PdCu3 (100) [I4/mmm, tetragonal], 7.4 Å thick
functional: BLYP
work function φ: 4.34 eV

CeAgSi2 [Cmcm]
functional: HSE03
DOS near E_F (about ±0.2 eV): 0.204 states/eV per atom
electron spin polarization in an energy window around E_F: -0.81 %
maximum site-projected spin moment: 0.949 μ_B